B2GP-PLYP-D3(BJ)//ωB97X-D3(BJ) gives the gas-phase dissociative electron attachment e⁻ + V(SiH3)3 → V(SiH3)2 + SiH3⁻ (remark: not checked against measurements; spin-contaminated) a thermochemical threshold energy at 0 K of 0.30 eV.

hybrid DFT (HSE06) gives an O vacancy near the interface of amorphous HfO2 on amorphous InGa3Zn2O8 (0.7 Å into the amorphous InGa3Zn2O8 from interface 2) (remark: one site in one model; one charge is only metastable; a lower structure may be missing; this method missed its lab check) a transition level above valence band of amorphous InGa3Zn2O8 (+2/+1) of 3.91 eV.

r²SCAN+rVV10 predicts that pseudomorphic Os/Mo(110) (remark: this method missed its lab check on wetting) has an energy per atom to add monolayer 1 from the unstrained bulk metal (negative if it wets) of 0.32 eV, an energy per atom to add monolayer 2 from the unstrained bulk metal of 0.62 eV, an energy per atom to add monolayer 3 from the unstrained bulk metal of 0.44 eV, a change in surface energy from the first monolayer, against the bulk metal of 0.73 J/m², a binding energy per atom of the first monolayer against free atoms (positive if bound) of 8.24 eV and an energy per atom to bury the first monolayer under the substrate's top layer of 0.31 eV.

hybrid DFT (HSE06) predicts that tetragonal AuTl₂ (space group I4/mcm) (after r2SCAN structural relaxation) has a ballistic conductance per area (across the (001) plane) of 0.430 ×10¹⁵ S/m², a ballistic conductance per area (across the (100) plane) of 0.493 ×10¹⁵ S/m², a ballistic conductance per area (across the (110) plane) of 0.492 ×10¹⁵ S/m², a ballistic conductance per area (across the (101) plane) of 0.445 ×10¹⁵ S/m² and a ballistic conductance per area (across the (111) plane) of 0.458 ×10¹⁵ S/m².

scalar-relativistic PBE0 gives the isolated neutral N–As diatomic system (head-on approach along the lowest potential curve found, at the stated c.m. energy) (remark: not checked against measurements) a distance of closest approach (at 1 eV) of 1.277 Å, a distance of closest approach (at 3 eV) of 1.240 Å, a distance of closest approach (at 10 eV) of 1.149 Å, a distance of closest approach (at 30 eV) of 1.010 Å, a distance of closest approach (at 100 eV) of 0.799 Å and a distance of closest approach (at 300 eV) of 0.580 Å.

DD-PBE0 gives oxygen vacancy in amorphous mixed In–Ga oxide, metal ratio In:Ga = 1:2 (180-atom supercell, sample 6) (remark: a learned potential made the glass; not checked against measurements) a transition level below conduction band (+2/0, between each charge's most stable site) of 0.36 eV.

DFT (r2SCAN) predicts that C at the bcc W Σ9 (114)[11̄0] symmetric tilt GB (areal solute density 1/0.85 nm⁻²) (remark: only its sign was checked against measurements) has a Rice-Wang change in the work of separation per solute atom (negative if embrittling) (solute at its most stable site on either fracture surface) of 0.02 eV and a change in the work of separation per area (solute at its most stable site on either fracture surface) of 0.00 J/m².

rev-vdW-DF2 predicts that dissociation of adsorbed SiH₂I₂ into adsorbed SiH₂I and an adsorbed I atom on Si-terminated IrSi(011) (axes b < a < c) (remark: this method missed its lab check; it probably has a faster way to split; the saddle is mainly another motion than the bond's breaking; further bonds break past the saddle) has an activation barrier from the adsorbed reactant of 0.22 eV and an energy of the transition state relative to the gas-phase reactant of -0.53 eV.

scalar-relativistic ωB97M-V gives an isolated pair of neutral Si and Rh atoms (lowest electronic state found, relative to the separate atoms) (remark: not checked against measurements) an interaction energy (1.1 Å apart) of 57.64 eV, an interaction energy (1.2 Å apart) of 33.78 eV, an interaction energy (1.3 Å apart) of 19.00 eV, an interaction energy (1.4 Å apart) of 9.765 eV, an interaction energy (1.5 Å apart) of 3.953 eV and an interaction energy (1.6 Å apart) of 0.325 eV.

LAK ΔSCF on r²SCAN geometries gives an O atom (bonded to 3 Hf at 2.08 to 2.27 Å; 2.3 Å from the defect's centre; 4.7 Å into the monoclinic HfO2(010) from the electrode's outer plane) at an O vacancy (4.3 Å into the monoclinic HfO2(010) from the electrode's outer plane) in a stack of m-HfO₂(010) with TiN(001) top and bottom electrodes and 3.7 additional O atoms per nm² (remark: atoms' shifts narrowly missed their lab check; one small model of the interface; includes a wider rearrangement of the stack; the shift's zero is unsure by a few tenths of an eV) a core-level O 1s binding-energy shift (relative to the mean line 3 to 5.5 Å from the metal in the monoclinic HfO2(010) without the defect) of 0.01 eV.

DFT (r2SCAN) predicts that Ca/Zr co-substituted wurtzite GaN with cation-site fractions of 4.17% Ca and 4.17% Zr (0 GPa, one Ga₄₄Ca₂Zr₂N₄₈ quasirandom supercell, lowest of the unconstrained ferroelectric switching paths found, 48 formula units) (remark: not checked against measurements) has a switching barrier of 101.4 meV per formula unit.

HSE06 (partly with r²SCAN force constants) + T-matrix and Boltzmann transport predicts that an arsenic-on-oxygen substitution (As_O) in α-alumina (space group R3̄c) (q = +5, As relaxed off-site to a vacancy–interstitial-like geometry, no electron–phonon scattering, defect density 1e20 cm⁻³, isotropic average) (remark: the same calculation in r2SCAN missed its lab check on dopants that give free carriers; the defect's scattering is probably a little low; rough, as an atom is too loosely held to be harmonic) has a lattice thermal conductivity at 200 K of 26.1 W/(m K), a lattice thermal conductivity at 400 K of 15.8 W/(m K) and a lattice thermal conductivity at 600 K of 11.8 W/(m K).

PBEsol ΔSCF on r²SCAN geometries predicts that the chlorine-nitrogen pair (Cl_C–N_C) in 4H-silicon carbide (space group P6₃mc) (4H polytype, charge 0, on the C site with 4 Si at 1.88 to 1.90 Å, atom: Cl with 4 Si at 2.18 to 2.69 Å and 1 N at 2.80 Å, part of the defect) (remark: such values missed their lab check, which had only other elements) has a core-level Cl 2p binding-energy shift (relative to Cl on C's site at charge +3) of -2.05 eV.

rev-vdW-DF2 predicts that TaBr₅* + AlCl₃* -> AlBrCl₃* + TaBr₄* on Al-terminated Al₃Ta (110) (remark: this method missed its lab check; close to its periodic image, so may depend on the cell's size; further bonds break past the saddle) has an activation barrier from the separately adsorbed reactants of 0.47 eV.

TASK on r²SCAN geometries predicts that tetragonal SnO₂ (P42/mnm) with 6.25% of the Sn atoms replaced by Ce (1.7×10²¹ cm⁻³) (non-SOC calculation, ordered array of neutral impurities, host at its undoped r2SCAN lattice constants) (remark: not checked against measurements) has a theoretical mean energy of the impurity band in the gap (above the valence band edge) of 2.89 eV, a theoretical bottom of the impurity band in the gap (above the valence band edge) of 2.73 eV, a theoretical top of the impurity band in the gap (above the valence band edge) of 2.99 eV, a filling of the impurity band in the gap of 0.0 %, a share on Ce of the impurity band in the gap of 98 % and a share on Ce's neighbors of the impurity band in the gap of 1 %.

DFT (r2SCAN) predicts that the asymmetric 21.8° grain boundary (1 -5 3)/(1 -17 5) (Σ21) in bcc Mo has an excess volume per area of 0.18 Å and a shortest Mo-Mo distance of 2.41 Å.

r²SCAN+rVV10 gives SiHMe3 adsorbed on hydroxylated monoclinic ZrO2(-111), with 4.5 bridging OH per nm² (coverage 0.75 × 10¹⁴ cm⁻², molecular state) a shortest bond from adsorbate H to surface Zr of 2.26 Å.

rev-vdW-DF2 gives the surface reaction SiIN(C(CH₃)(NCH(CH₃)₂))(CH(CH₃)₂)(ads) → SiN(C(CH₃)(NCH(CH₃)₂))(CH(CH₃)₂)(ads) + I(ads) on NiSi(111) with Ni/Si termination (remark: this method missed its lab check; the surface itself rearranges; the saddle has no imaginary mode on a rigid slab) an activation barrier from the adsorbed reactant of 0.10 eV.

RPBE//rev-vdW-DF2 predicts that BH₃* + F* → BH₂* + HF* on Ir(111) (7.8 F/nm² precoverage) (1.03 nm² of surface per periodic cell) has an activation barrier from the separately adsorbed reactants of 0.63 eV and an energy of the transition state less that on the clean surface, both relative to the gas of 0.25 eV.

rev-vdW-DF2 gives adsorbed HfCl₄ on bare Al(111) (coverage 0.91 × 10¹⁴ cm⁻², molecular state) (remark: the same calculation in r2SCAN+rVV10 missed its lab check) an adsorption energy (negative if bound) of -0.93 eV.

DFT (PBEsol) gives a rutile TiO₂/GeO₂ (100) superlattice (1 and 1 cation planes in turn, stress-free, space group Cmmm) (remark: not checked against measurements) a lowest zone-center optical phonon (12-atom cell, no LO-TO splitting) of 96 cm-1 and a highest zone-center optical phonon (12-atom cell, no LO-TO splitting) of 798 cm-1.

PBEsol on rescaled r²SCAN geometries gives an unsupported (110) film with a thickness of 3.04 nm, made of cubic NiAl (nickel monoaluminide) (space group Pm3̄m) (15 atomic layers thick, top surface covered by an ordered nitrogen overlayer at 8.6 atoms nm⁻², T = 300 K, current ∥ [001]) (remark: not checked against measurements) a ballistic conductance per width of 31.3 G₀/nm, a ballistic conductance per cross-sectional area of 0.798 ×10¹⁵ S/m², a ratio to the bulk's ballistic conductance per area of 0.802, a ratio to the bulk's conductivity (at the same constant relaxation time) of 0.626 and a ratio to the clean film's ballistic conductance (along the same crystal direction) of 0.834.

r²SCAN+rVV10 gives a chromium interstitial (Crᵢ) in triclinic ordered GeSe₀.₇₅S₀.₂₅ (space group P1̄) (atomically ordered alloy) a distance from the Cr atom to its nearest neighbour, S (charge +3) of 2.33 Å, a distance from the Cr atom to its nearest neighbour, S (charge +2) of 2.34 Å, a distance from the Cr atom to its nearest neighbour, S (charge +1) of 2.28 Å and a distance from the Cr atom to its nearest neighbour, S (charge 0) of 2.27 Å.

r²SCAN+rVV10 gives monolayer WS₂ on monolayer MoS₂ in the antiparallel AbA CbC configuration (stacking written bottom first, anions in caps, coherently strained layers, applied Ez = D/ε_0 with +z up the layer normal, fixed geometry) (remark: not checked against measurements) an energy relative to AbA BaB stacking at 2 V/nm of 16.27 meV per unit cell.

RPBE on rescaled rev-vdW-DF2 geometries gives I_Ta in TaSi₂(101̄2) (Si-terminated, site depth 4.2 Å) (remark: the same calculation in rev-vdW-DF2 missed its lab check on pure metals; metastable, as a structure with a displaced host atom lies lower) a substitution energy (I taken from gaseous HI minus ½ H2, Ta returned to solid Ta) of 7.07 eV.

RPBE on r²SCAN geometries gives an extra W atom in amorphous TaC (relaxed from the largest voids, mean over sites) (remark: the same calculation in r2SCAN missed its lab check; a learned potential made the glass; a lower path may be missing; the glass settled further at some sites; single hops understate the barrier to diffusion) a barrier of the easiest single hop of 1.99 eV and a solution energy at the easiest hop's saddle (against bulk W) of 1.81 eV.

PBE0-D3(BJ)//ωB97X-D3(BJ) predicts that the pre-abstraction complex for Pt(CH₃)₂(CO)₂ + H → Pt(CH₂)(CH₃)(CO)₂ + H₂ (gas phase) (spin-1/2 state) (remark: not checked against measurements) has an enthalpy at 298 K relative to the separated reactants of 0.1 kJ/mol.

ωB97M-V//ωB97X-D3(BJ) gives gaseous TaF3(OiPr) (name: trifluoro(isopropoxo)tantalum) (remark: not checked against measurements) an adiabatic electron affinity of 1.48 eV.

rev-vdW-DF2 gives pseudomorphic Fe/Ti(0001) (remark: the same calculation in r2SCAN+rVV10 missed its lab check on wetting; the slab's magnetism may be an artefact) an energy per atom to add monolayer 1 from the unstrained bulk metal (negative if it wets) of 0.23 eV, an energy per atom to add monolayer 2 from the unstrained bulk metal of 0.43 eV, an energy per atom to add monolayer 3 from the unstrained bulk metal of 0.44 eV, a change in surface energy from the first monolayer, against the bulk metal of 0.50 J/m², a binding energy per atom of the first monolayer against free atoms (positive if bound) of 4.80 eV and an energy per atom to bury the first monolayer under the substrate's top layer of -0.24 eV.

ωB97M-V/SMD//B3LYP-D4 with no outer waters gives the reaction between neutral C₂H₈N₂ and the [Cu(H₂O)₄]⁺ cation in water that yields [Cu(C₂H₈N₂)(H₂O)]⁺ and releases 3 H₂O (ligand, in any protonation state: ethylenediamine) (remark: this method missed its lab check; the method's mean absolute error on like measurements is 8.1 log units) a log10 of the binding constant at 25 °C of 11.9 and a standard Gibbs energy of reaction at 25 °C of -68.0 kJ/mol.

r²SCAN+rVV10 predicts that a free-standing (0001) film of 4 cation layers cut from layered hexagonal (P63/mmc) GaN (pristine surface, indexed using lattice parameters 3.3, 3.3 and 4.7 Å) (remark: not checked against measurements) has a surface stress along the cell's 3.31 Å edge (positive if tensile) of 2.14 N/m, a surface stress perpendicular to the cell's 3.31 Å edge (positive if tensile) of 2.13 N/m and a magnitude of the shear surface stress along the cell's 3.31 Å edge of 0.01 N/m.

transition-state theory on r²SCAN+rVV10 gives the reaction O-H* + Ru(tmm)(CO)3 → O-Ru(CO)3(tmm·H)* (Ru(tmm)(CO)3 = tricarbonyl(trimethylenemethane)ruthenium) at a full inhibitor layer of (3-aminopropyl)triethoxysilane (bound by APTES + H* → SiC7H18NO2* + C2H6O; 1.4 per nm²), less one molecule per cell, on amorphous SiO₂ surface with an OH density of 4.1 nm⁻² (A = 1.45 nm², P = 10 Pa) (remark: not checked against measurements; from a constrained structure, not a true saddle; one patch of a glass that a learned potential made; the product can fall back, so it assumes a further step that takes 1 s; the slab has a lower form; with estimated vibrations) a log10 of the net rate per site in s⁻¹, ignoring competing reactions (150 °C) of -8.6, a log10 of the net rate per site in s⁻¹, ignoring competing reactions (250 °C) of -7.5 and a log10 of the net rate per site in s⁻¹, ignoring competing reactions (350 °C) of -8.1.